Simulation summary

Calculations on Ti diffusion along the Σ13 (510)[001] symmetric tilt grain boundary in bcc Mo with r²SCAN (remark: this method missed its lab check) yield a migration barrier of the pair of substitutional Ti and a vacancy on Mo sites (along [001]) of 1.82 eV, a migration barrier of the pair of substitutional Ti and a vacancy on Mo sites (along [1-50]) of 3.25 eV, a migration barrier of the Ti interstitial or interstitialcy (along [001]) of 1.45 eV and a migration barrier of the Ti interstitial or interstitialcy (along [1-50]) of 4.17 eV.